Simulation summary

formula	space group	theory	remark	result
NbOBr2I	C2	rev-vdW-DF2	-	E_form -1.58 eV atom⁻¹
Mn₂CaCs₂Te₄	#12	DFT-r2SCAN	not the ground state	largest local spin magnetic moment μ_spin 4.396 μB